Calculated properties

triclinic Y6Ge2SbSe3 in #2 | HSE12s | mean density of states in a window of roughly ±0.4 eV centred on EF: 0.191 states/eV per atom
tetragonal Ti2Pd2In (100) in #127, 11.0 Å film | LDA | mean density of states in a window of roughly ±0.2 eV centred on EF: 1.250 states/eV per atom
monoclinic RbAgHgTe2 (100) in #12, 20.6 Å film | PET-OMAD-S (machine-learned potential) | surface energy σ: 0.2 J/m²
monoclinic Li2CuRhO4 in #10, Al atom occupying a Cu lattice site (Al_Cu), 1 in 4 | LDA (remark: doubtful: it includes the strain energy of another functional's geometry) | substitution energy: -6.5 eV
triclinic CuInSeS in #1 | HSE06 | average volume per atom: 23 A^3/atom
rhombohedral Ti7VCN7 in #160, As atom occupying a N lattice site (As_N) (site 5 of 7), 14.3% As | r2SCAN | a: 3.022 Å | unit cell dimension c: 62.23 Å | mean dopant–neighbour distance over the 6 closest atoms: 2.641 Å | relative variation of the volume per atom: 8.554 %
tetragonal Ni9InSn2 in #123, neutral In vacancy defect (Vac_In), 48-atom cell, from the pure elements | SOGGA (remark: doubtful: it includes the strain energy of another functional's geometry) | ΔEf: 3.5 eV
trigonal Cs2LaAgI6 in #164 | r2SCAN (remark: doubtful: it includes the strain energy of another functional's geometry) | heat of formation: -1.6 eV atom⁻¹
monoclinic KFeCl4 in #14 | PBEsol (remark: without LO-TO splitting) | highest Γ-point phonon frequency: 387 cm⁻¹
trigonal Hf2SnS5Se in #156, P atom occupying a Se lattice site (P_Se), 1 in 4 | rev-vdW-DF2 (remark: doubtful: the moment doesn't fit the electron count, so bands are partly filled on this k-mesh) | total spin moment per cell: 0.696 Bohr magnetons | maximum spin magnetic moment on a single atom: 0.112 Bohr magnetons
orthorhombic NiZn6 in #63, neutral Zn vacancy defect (Vac_Zn) (next to 2 Ni and 9 Zn), 28-atom cell | r2SCAN+rVV10 | mean density of states in a window of roughly ±0.4 eV centred on EF: 0.296 states/eV per atom
orthorhombic Ti2TaAl9 in #69, neutral H at an interstitial site (H_i), 36-atom cell | r2SCAN | mean density of states in a window of roughly ±0.4 eV centred on EF: 0.295 states/eV per atom
tetragonal YZr4N4 in #87 | mBEEF | mean density of states in a window of roughly ±0.2 eV centred on EF: 0.333 states/eV per atom
cubic Ca6Sn2O in #225, Pb atom occupying a Sn lattice site (Pb_Sn), 1 in 8 | r2SCAN+rVV10 | substitution energy: 0.2 eV
monoclinic Ca3TeO6 in #14, Pb atom occupying a Ca lattice site (Pb_Ca) (6-fold site), 1 in 12 | HSE06 | computed largest spacing between adjacent energy levels near the Fermi level: 4.355 eV | computed highest occupied to lowest unoccupied eigenvalue gap: 4.355 eV
trigonal ordered Ba0.25Sr0.75Si2 in #164 | HSE06 (remark: doubtful: it includes the strain energy of another functional's geometry) | heat of formation: -0.4 eV atom⁻¹